crystal  case  method  remark  bulk-referenced IP on the positive side of the polarization [eV]  ionization energy from the bulk VBM at the negative polar surface [eV]
a free-standing (101) film of 5 cation layers cut from polar orthorhombic (Pca21) ZrO2  polar axis c, bare  HSE06 on r²SCAN+rVV10 geometries  this method missed its lab check; it may have no barrier to the lower form; only metastable; the k-mesh can miss a band edge  6.43  7.94